Computed values

crystal; space group; system; method; remark; result
beta-LiAg; Pm-3m; (001) top surface, current in that plane and perpendicular to [100], single crystal with fully diffuse surfaces; r2SCAN + a Boltzmann size-effect model; "not checked against measurements; its bulk resistivity comes from a calculation that missed its lab check"; "thin-film resistivity at 295 K (5 nm thick) 15.4 μΩ cm; thin-film resistivity at 295 K (10 nm thick) 11.4 μΩ cm; thin-film resistivity at 295 K (20 nm thick) 9.37 μΩ cm"
yttrium nickel boride YNi4B; P6/mmm; (10-11) top surface, current in that plane and perpendicular to [-12-10], single crystal with fully diffuse surfaces; r2SCAN + a Boltzmann size-effect model; "not checked against measurements; its bulk resistivity comes from a calculation that missed its lab check"; "thin-film resistivity at 295 K (5 nm thick) 34.8 μΩ cm; thin-film resistivity at 295 K (10 nm thick) 24.9 μΩ cm; thin-film resistivity at 295 K (20 nm thick) 19.7 μΩ cm"
Rh2Si; Pnma; averaged over orientations, single crystal with fully diffuse surfaces; r2SCAN + a Boltzmann size-effect model; "not checked against measurements; its bulk resistivity comes from a calculation that missed its lab check"; "thin-film resistivity at 295 K (5 nm thick) 70.3 μΩ cm; thin-film resistivity at 295 K (10 nm thick) 62.5 μΩ cm; thin-film resistivity at 295 K (20 nm thick) 58.7 μΩ cm; thin-film resistivity at 295 K (50 nm thick) 56.6 μΩ cm"
intermetallic Li2RhGa; F-43m; averaged over orientations, single crystal with fully diffuse surfaces; PBEsol + a Boltzmann size-effect model; "not checked against measurements; its bulk resistivity comes from a calculation that missed its lab check"; "thin-film resistivity at 295 K (5 nm thick) 16.4 μΩ cm; thin-film resistivity at 295 K (10 nm thick) 12.2 μΩ cm; thin-film resistivity at 295 K (20 nm thick) 9.90 μΩ cm; thin-film resistivity at 295 K (50 nm thick) 8.53 μΩ cm"
D022 TaPd3; I4/mmm; averaged over orientations, single crystal with fully diffuse surfaces; r2SCAN + SOC + a Boltzmann size-effect model; "not checked against measurements; its bulk resistivity comes from a calculation that missed its lab check"; "thin-film resistivity at 295 K (5 nm thick) 25.4 μΩ cm; thin-film resistivity at 295 K (10 nm thick) 18.3 μΩ cm; thin-film resistivity at 295 K (20 nm thick) 14.4 μΩ cm; thin-film resistivity at 295 K (50 nm thick) 12.0 μΩ cm"
TiAl3-type HfGa3; -; (110) top surface, current in that plane and perpendicular to [1-11], single crystal with fully diffuse surfaces; r2SCAN + a Boltzmann size-effect model; "not checked against measurements; its bulk resistivity comes from a calculation that missed its lab check"; "thin-film resistivity at 295 K (5 nm thick) 20.4 μΩ cm; thin-film resistivity at 295 K (10 nm thick) 16.0 μΩ cm; thin-film resistivity at 295 K (20 nm thick) 13.6 μΩ cm"
titanium boride Ti3B4; Immm; (100) top surface, current in that plane and perpendicular to [010], single crystal with fully diffuse surfaces; r2SCAN + a Boltzmann size-effect model; "not checked against measurements; its bulk resistivity comes from a calculation that missed its lab check"; "thin-film resistivity at 295 K (5 nm thick) 46.6 μΩ cm; thin-film resistivity at 295 K (10 nm thick) 33.7 μΩ cm; thin-film resistivity at 295 K (20 nm thick) 26.4 μΩ cm"
beta-WB; Cmcm; (011) top surface, current along [100], single crystal with fully diffuse surfaces; r2SCAN + a Boltzmann size-effect model; "not checked against measurements; its bulk resistivity comes from a calculation that missed its lab check"; "thin-film resistivity at 295 K (5 nm thick) 28.6 μΩ cm; thin-film resistivity at 295 K (10 nm thick) 22.6 μΩ cm; thin-film resistivity at 295 K (20 nm thick) 19.4 μΩ cm"
intermetallic Al6Re; Cmcm; (010) top surface, current along [100], single crystal with fully diffuse surfaces; r2SCAN + a Boltzmann size-effect model; "not checked against measurements; its bulk resistivity comes from a calculation that missed its lab check"; "thin-film resistivity at 295 K (5 nm thick) 169 μΩ cm; thin-film resistivity at 295 K (10 nm thick) 126 μΩ cm; thin-film resistivity at 295 K (20 nm thick) 104 μΩ cm"
intermetallic LiPd; P-6m2; averaged over orientations, single crystal with fully diffuse surfaces; r2SCAN + SOC + a Boltzmann size-effect model; "not checked against measurements; its bulk resistivity comes from a calculation that missed its lab check"; "thin-film resistivity at 295 K (5 nm thick) 20.5 μΩ cm; thin-film resistivity at 295 K (10 nm thick) 13.2 μΩ cm; thin-film resistivity at 295 K (20 nm thick) 9.10 μΩ cm; thin-film resistivity at 295 K (50 nm thick) 6.36 μΩ cm"
intermetallic LiPd2Sn; Fm-3m; (110) top surface, current in that plane and perpendicular to [1-10], single crystal with fully diffuse surfaces; r2SCAN + a Boltzmann size-effect model; "not checked against measurements; its bulk resistivity comes from a calculation that missed its lab check; the phonons aren't converged; the lattice has imaginary phonons at 295 K in one or more functionals"; "thin-film resistivity at 295 K (5 nm thick) 16.9 μΩ cm; thin-film resistivity at 295 K (10 nm thick) 13.4 μΩ cm; thin-film resistivity at 295 K (20 nm thick) 11.4 μΩ cm"
MgCu4In; F-43m; averaged over orientations, single crystal with fully diffuse surfaces; r2SCAN + SOC + a Boltzmann size-effect model; "not checked against measurements; its bulk resistivity comes from a calculation that missed its lab check"; "thin-film resistivity at 295 K (5 nm thick) 17.5 μΩ cm; thin-film resistivity at 295 K (10 nm thick) 13.3 μΩ cm; thin-film resistivity at 295 K (20 nm thick) 11.0 μΩ cm; thin-film resistivity at 295 K (50 nm thick) 9.68 μΩ cm"
C40 TaSi2; -; (10-11) top surface, current along [-12-10], single crystal with fully diffuse surfaces; r2SCAN + a Boltzmann size-effect model; "not checked against measurements; its bulk resistivity comes from a calculation that missed its lab check"; "thin-film resistivity at 295 K (5 nm thick) 53.4 μΩ cm; thin-film resistivity at 295 K (10 nm thick) 45.6 μΩ cm; thin-film resistivity at 295 K (20 nm thick) 41.3 μΩ cm"
half-Heusler MgPtSb; F-43m; (111) top surface, current in that plane and perpendicular to [10-1], single crystal with fully diffuse surfaces; r2SCAN + a Boltzmann size-effect model; "not checked against measurements; its bulk resistivity comes from a calculation that missed its lab check"; "thin-film resistivity at 295 K (5 nm thick) 24.2 μΩ cm; thin-film resistivity at 295 K (10 nm thick) 17.7 μΩ cm; thin-film resistivity at 295 K (20 nm thick) 14.4 μΩ cm"
hexagonal VB2; -; (0001) top surface, current along [11-20], single crystal with fully diffuse surfaces; r2SCAN + a Boltzmann size-effect model; "not checked against measurements; its bulk resistivity comes from a calculation that missed its lab check"; "thin-film resistivity at 295 K (5 nm thick) 19.1 μΩ cm; thin-film resistivity at 295 K (10 nm thick) 14.0 μΩ cm; thin-film resistivity at 295 K (20 nm thick) 11.3 μΩ cm"
AuAl; P21/m; (110) top surface, current in that plane and perpendicular to [001], single crystal with fully diffuse surfaces; r2SCAN + a Boltzmann size-effect model; "not checked against measurements; its bulk resistivity comes from a calculation that missed its lab check"; "thin-film resistivity at 295 K (5 nm thick) 40.6 μΩ cm; thin-film resistivity at 295 K (10 nm thick) 29.0 μΩ cm; thin-film resistivity at 295 K (20 nm thick) 23.0 μΩ cm"
CsCl-type MgAu; -; averaged over orientations, single crystal with fully diffuse surfaces; RPBE + a Boltzmann size-effect model; "not checked against measurements; its bulk resistivity comes from a calculation that missed its lab check"; "thin-film resistivity at 295 K (5 nm thick) 14.6 μΩ cm; thin-film resistivity at 295 K (10 nm thick) 10.5 μΩ cm; thin-film resistivity at 295 K (20 nm thick) 8.27 μΩ cm; thin-film resistivity at 295 K (50 nm thick) 6.90 μΩ cm"
lanthanum palladium silicide LaPd2Si2; I4/mmm; (100) top surface, current in that plane and perpendicular to [010], single crystal with fully diffuse surfaces; r2SCAN + a Boltzmann size-effect model; "not checked against measurements; its bulk resistivity comes from a calculation that missed its lab check"; "thin-film resistivity at 295 K (5 nm thick) 16.0 μΩ cm; thin-film resistivity at 295 K (10 nm thick) 13.4 μΩ cm; thin-film resistivity at 295 K (20 nm thick) 12.0 μΩ cm"
intermetallic Li2AgIn; F-43m; (110) top surface, current in that plane and perpendicular to [1-10], single crystal with fully diffuse surfaces; r2SCAN + a Boltzmann size-effect model; "not checked against measurements; its bulk resistivity comes from a calculation that missed its lab check"; "thin-film resistivity at 295 K (5 nm thick) 15.9 μΩ cm; thin-film resistivity at 295 K (10 nm thick) 12.2 μΩ cm; thin-film resistivity at 295 K (20 nm thick) 10.1 μΩ cm"
Pt2Mo-type VNi2; Immm; (001) top surface, current in that plane and perpendicular to [100], single crystal with fully diffuse surfaces; r2SCAN + a Boltzmann size-effect model; "not checked against measurements; its bulk resistivity comes from a calculation that missed its lab check"; "thin-film resistivity at 295 K (5 nm thick) 19.2 μΩ cm; thin-film resistivity at 295 K (10 nm thick) 16.4 μΩ cm; thin-film resistivity at 295 K (20 nm thick) 15.0 μΩ cm"
intermetallic Li2MgIn; Fm-3m; (001) top surface, current along [110], single crystal with fully diffuse surfaces; r2SCAN + a Boltzmann size-effect model; "not checked against measurements; its bulk resistivity comes from a calculation that missed its lab check"; "thin-film resistivity at 295 K (5 nm thick) 17.3 μΩ cm; thin-film resistivity at 295 K (10 nm thick) 13.4 μΩ cm; thin-film resistivity at 295 K (20 nm thick) 11.1 μΩ cm"
Heusler Au2ScAl; -; (110) top surface, current in that plane and perpendicular to [1-10], single crystal with fully diffuse surfaces; r2SCAN + a Boltzmann size-effect model; "not checked against measurements; its bulk resistivity comes from a calculation that missed its lab check; the phonons aren't converged; the lattice has imaginary phonons at 295 K in one or more functionals"; "thin-film resistivity at 295 K (5 nm thick) 49.2 μΩ cm; thin-film resistivity at 295 K (10 nm thick) 45.7 μΩ cm; thin-film resistivity at 295 K (20 nm thick) 44.0 μΩ cm"
B33 ZrAl; -; (011) top surface, current in that plane and perpendicular to [100], single crystal with fully diffuse surfaces; r2SCAN + a Boltzmann size-effect model; "not checked against measurements; its bulk resistivity comes from a calculation that missed its lab check"; "thin-film resistivity at 295 K (5 nm thick) 68.7 μΩ cm; thin-film resistivity at 295 K (10 nm thick) 58.8 μΩ cm; thin-film resistivity at 295 K (20 nm thick) 53.7 μΩ cm"
Ni5Ga3; Cmmm; (101) top surface, current in that plane and perpendicular to [010], single crystal with fully diffuse surfaces, with the a axis shorter than b; r2SCAN + a Boltzmann size-effect model; "not checked against measurements; its bulk resistivity comes from a calculation that missed its lab check"; "thin-film resistivity at 295 K (5 nm thick) 21.7 μΩ cm; thin-film resistivity at 295 K (10 nm thick) 16.9 μΩ cm; thin-film resistivity at 295 K (20 nm thick) 14.3 μΩ cm"
B19 AuCd; -; (100) top surface, current along [010], single crystal with fully diffuse surfaces; r2SCAN + a Boltzmann size-effect model; "not checked against measurements; its bulk resistivity comes from a calculation that missed its lab check"; "thin-film resistivity at 295 K (5 nm thick) 15.1 μΩ cm; thin-film resistivity at 295 K (10 nm thick) 12.2 μΩ cm; thin-film resistivity at 295 K (20 nm thick) 10.3 μΩ cm"
Mg; I4/mmm; averaged over orientations, single crystal with fully diffuse surfaces; r2SCAN + a Boltzmann size-effect model; "in this method it relaxed into a higher symmetry; the lattice has imaginary phonons at 295 K in one or more functionals"; "thin-film resistivity at 295 K (5 nm thick) 10.3 μΩ cm; thin-film resistivity at 295 K (10 nm thick) 7.07 μΩ cm; thin-film resistivity at 295 K (20 nm thick) 5.24 μΩ cm; thin-film resistivity at 295 K (50 nm thick) 4.04 μΩ cm"
Cu3Ti-type Cu3Sn; -; averaged over orientations, single crystal with fully diffuse surfaces, with the a axis shorter than b; r2SCAN + SOC + a Boltzmann size-effect model; "not checked against measurements; its bulk resistivity comes from a calculation that missed its lab check"; "thin-film resistivity at 295 K (5 nm thick) 15.3 μΩ cm; thin-film resistivity at 295 K (10 nm thick) 11.0 μΩ cm; thin-film resistivity at 295 K (20 nm thick) 8.64 μΩ cm; thin-film resistivity at 295 K (50 nm thick) 7.17 μΩ cm"
hafnium cobalt silicide HfCo2Si2; I4/mmm; (100) top surface, current in that plane and perpendicular to [010], single crystal with fully diffuse surfaces; r2SCAN + a Boltzmann size-effect model; "not checked against measurements; its bulk resistivity comes from a calculation that missed its lab check"; "thin-film resistivity at 295 K (5 nm thick) 14.1 μΩ cm; thin-film resistivity at 295 K (10 nm thick) 10.9 μΩ cm; thin-film resistivity at 295 K (20 nm thick) 9.13 μΩ cm"
D022 Al3Ti; I4/mmm; (111) top surface, current along [1-10], single crystal with fully diffuse surfaces, D022 structure; r2SCAN + a Boltzmann size-effect model; "not checked against measurements; its bulk resistivity comes from a calculation that missed its lab check"; "thin-film resistivity at 295 K (5 nm thick) 15.6 μΩ cm; thin-film resistivity at 295 K (10 nm thick) 12.5 μΩ cm; thin-film resistivity at 295 K (20 nm thick) 10.8 μΩ cm"
intermetallic PdCd; P4/mmm; averaged over orientations, single crystal with fully diffuse surfaces; r2SCAN + SOC + a Boltzmann size-effect model; "not checked against measurements; its bulk resistivity comes from a calculation that missed its lab check"; "thin-film resistivity at 295 K (5 nm thick) 14.9 μΩ cm; thin-film resistivity at 295 K (10 nm thick) 9.72 μΩ cm; thin-film resistivity at 295 K (20 nm thick) 6.82 μΩ cm; thin-film resistivity at 295 K (50 nm thick) 4.90 μΩ cm"
fcc Au; -; averaged over orientations, single crystal with fully diffuse surfaces; r2SCAN + SOC + a Boltzmann size-effect model; -; "thin-film resistivity at 295 K (5 nm thick) 10.6 μΩ cm; thin-film resistivity at 295 K (10 nm thick) 7.20 μΩ cm; thin-film resistivity at 295 K (20 nm thick) 5.29 μΩ cm; thin-film resistivity at 295 K (50 nm thick) 4.04 μΩ cm"
intermetallic MoPt; Pmma; (101) top surface, current in that plane and perpendicular to [010], single crystal with fully diffuse surfaces; r2SCAN + a Boltzmann size-effect model; "not checked against measurements; its bulk resistivity comes from a calculation that missed its lab check"; "thin-film resistivity at 295 K (5 nm thick) 44.0 μΩ cm; thin-film resistivity at 295 K (10 nm thick) 34.6 μΩ cm; thin-film resistivity at 295 K (20 nm thick) 29.6 μΩ cm"